Simulation summary

## CaFe2O4-type strontium indate
HSE06 results
formation energy: -2.0 eV/atom